Compound  Space group  Method  Calculated E_g [eV]
monoclinic AgMn₅Br₁₂  No. 12  HSE06  0.75